Formula & System & Method & Remark & Orders of magnitude in uptake-rate ratio, TiN(100) over SiO$_{2}$, at 250 °C \\
\hline
bare TiN(100) versus amorphous SiO2 with 4.1 OH per nm² & initial uptake of MoOF4 after the inhibitor (dimethylamino)trimethylsilane (100 Pa; a full layer wherever it stays), precursor at 10 Pa & transition-state theory on rev-vdW-DF2//r²SCAN+rVV10 (no better than guessing on published processes) & this method missed its lab check on sticking probabilities; first steps on ideal surfaces, not a film's selectivity; one patch of a glass that a learned potential made; the slab has a lower form; this approach missed its lab check on selectivity & 13.9 \\